Computed values

compound, case, functional, remark, result
amorphous Ga-Zn oxide (Ga:Zn = 1:1), "Ga atom (with a share of the trapped electrons; neighbours O at 1.87, 1.89 and 1.90 Å; nearest metal Ga at 2.54 Å; 1.51 Å from the defect) at an O vacancy (charge 0; the missing O was bonded to 3 Ga; nearest metals Ga at 1.5 Å, Ga at 1.9 Å, Ga at 2.1 Å, Zn at 3.2 Å and Zn at 3.6 Å)", LAK ΔSCF on r2SCAN geometries, not checked against measurements; a learned potential made the glass; includes a lasting rearrangement of the glass, Ga 2p XPS binding energy shift vs. the mean over Ga atoms in the defect-free film -0.60 eV
gallium dangling bond back-bonded to three nitrogen atoms near the interface of SiO2 on polar GaN faces, "0.7 Å into the GaN from interface 1, the Ga face, (0001), of GaN against SiO2, total charge 0, reaction: Ga• + H2S → Ga-SH + H", r2SCAN, "one path at one site in one model; the released atom ends up bonded, not free; not checked against measurements", energy of reaction (final minus initial state) 0.68 eV
"amorphous multicomponent oxide with In, Ga and Zn cations in a mole ratio of 1:3:6", "O vacancy holding one H (charge 0; as H on metal; the missing O was bonded to 1 Ga and 3 Zn; nearest metals Zn at 1.6 Å, Ga at 1.8 Å, Zn at 2.2 Å, Zn at 2.7 Å and Zn at 3.5 Å)", r2SCAN, not checked against measurements; a learned potential made the glass; this form is never the stable one in HSE06, "standard deviation of the complete electron paramagnetic resonance line shape from hyperfine coupling to indium, gallium and hydrogen nuclei 62.5 mT; rms EPR linewidth ΔB_rms (whole pattern, In, Ga and H hyperfine structure, top-contributing nucleus left out) 22.3 mT; spin PR (fraction of the ~150-atom supercell) 0.047"
"splitting of surface-bound CH3CH2CHC into surface-bound CH3CHCHC and one hydrogen adatom on the silicon/titanium-terminated (131) face of C54 TiSi2 (a-axis shortest, c-axis longest)", -, r2SCAN+rVV10//rev-vdW-DF2, not checked against measurements, "reaction energy E_rxn, non-interacting separate adsorbates 0.09 eV"
reaction Al(N(CH3)2)(iPr-amd)* → Al(N(CH3)2)* + iPr-amd* on Al-terminated NiAl(100), "iPr-amd: N,N'-diisopropylacetamidinate", rev-vdW-DF2, this method missed its lab check, reaction barrier measured from the adsorbed reactant 0.55 eV
single boron atom on a pristine suspended single-layer 1H-WSe2 membrane, at its deepest site, HSE06-D3(BJ) on r2SCAN+rVV10 geometries, a lower site may be missing, total magnetic moment μ_tot (spin contribution) 1 μB; calculated HOMO–LUMO gap at the Γ point in a periodic sheet of 81 atoms 0.89 eV
elementary step H2(ads) + Cl(ads) → HCl(ads) + H(ads) on Al/Rh-terminated RhAl(110) at a precoverage of 6.9 Cl nm⁻², supercell area of 1.01 nm², RPBE//rev-vdW-DF2, -, "activation barrier from reactants adsorbed at infinite separation 1.02 eV; TS energy shift, covered minus clean surface, gas-referenced 0.41 eV"
short-circuited TiN(111)/Pca2_1-Hf0.5Zr0.5O2(001)/TiN(111) heterostructure with each electrode terminated by its Ti plane, "8 cation planes thick, ordered alloy, rock-salt TiN strained to fit the film, abrupt single-domain model, polarization counted from cubic fluorite, with La in place of all the outermost cations and 1/2 O removed for each outermost cation at its top interface, at the top electrode", PBEsol on r2SCAN+rVV10 geometries, the same calculation in r2SCAN+rVV10 missed its lab check; sensitive to spin; includes any change in the interface's bonding, change in electron barrier height on polarisation reversal (pointing away from the electrode minus towards it) 0.74 eV